Computed values

rev-vdW-DF2 predicts that the reaction cyclo[CH(SiCl3)CHCHCHCH]* → cyclo[CH(SiCl2)CHCHCHCH]* + Cl* on Si-terminated Mo5Si3(110) has a Si-Cl distance in the transition state (breaking bond) of 2.41 Å, a magnitude of the transition state's imaginary frequency (rigid slab) of 92 cm-1, a net Bader charge on the adsorbate in the transition state of -1.38 e and a zero-point correction to the forward barrier of -0.05 eV.

harmonic transition-state theory on r2SCAN+rVV10//rev-vdW-DF2 gives the reaction Ni(CH2CHCH2)(Cp)* → Ni(cyclo[CCHCHCHCH])(CH2CHCH2)* + H* on Si-terminated NiSi2(111) precovered with 5.2 CH3 per nm² (lateral cell area: 1.15 nm²) (remark: the same calculation in rev-vdW-DF2 missed its lab check on clean surfaces' barriers; only an estimate, as no saddle converged; may be too fast, as any rise to the separated fragments isn't counted) a log10 of the forward rate constant in s⁻¹ (200 °C) of 5.7, a log10 of the forward rate constant in s⁻¹ (300 °C) of 7.1, a log10 of the forward rate constant in s⁻¹ (400 °C) of 8.1 and a log10 of the reaction probability per collision from the gas (300 °C, if the layer doesn't block it) of -4.6.

optB88-vdW//rev-vdW-DF2 gives the reaction Ir(CH2CHCHCH2)(Cp)* → Ir(CH2CHCHCH2)* + (Cp)* on Ir(111) precovered with 5.6 NH per nm² (1.61 nm² cell) (remark: the same calculation in rev-vdW-DF2 missed its lab check on clean surfaces' barriers; the layer has a lower arrangement that the search missed; counts from the reactant's rearranged layer; the top may be too high, as its layer is in a higher form than the reactant's; the search may have missed a lower arrangement of the layer; DFT didn't follow the whole path; it binds differently on the clean surface; the clean surface's value is doubtful) an energy of the transition state less that on the clean surface, both relative to the gas of 1.48 eV.

rev-vdW-DF2 predicts that the band of the Si-O stretch of OH bonded to Si (2 modes per cell) at the reacting site before the step O-H* + MoO2Cl2 → O-MoO2Cl* + HCl on Si(100)-(2×1) surface made up of H–Si–Si–OH dimers with all OH groups on one side of the row (A_cell = 1.2 nm²) (remark: not checked against measurements) has an infrared intensity (per cell, field normal to the surface) of 110 km/mol.